{"compound": "interstitial-type O defect near the interface of an orthorhombic Hf0.5Zr0.5O2(100) layer on non-crystalline Al2O3", "system": "0.6 Å into the orthorhombic Hf0.5Zr0.5O2 from interface 1, bonded to 1 Hf + 1 O + 1 Zr at charge 0, bonded to 2 Al + 1 Hf + 1 Zr at charge -2", "method": "HSE", "remark": "one site in one model; a metastable level; the defect moves or rebonds away from this site; its depth differs with its charge; this method missed its lab check; includes rebonding", "ε_vert(-1 → -2) − E_VBM(orthorhombic Hf0.5Zr0.5O2) [eV]": 3.78, "relaxation energy after the vertical transition from charge -1 to -2 [eV]": 1.77, "ε_vert(-2 → -1) − E_VBM(orthorhombic Hf0.5Zr0.5O2) [eV]": 0.42, "relaxation energy after the vertical transition from charge -2 to -1 [eV]": 1.59, "ΔQ between the relaxed geometries of charge states -1 and -2 [amu^½ Å]": 8.0}